First-principles data

r²SCAN+U predicts that Mo1 O5 P1(010) in Cc, No. 9 (2 O (out of MoO₂) termination above Mo (out of MoO₂) and O) has a local magnetic moment of the topmost Mo atoms of 0.40 μB.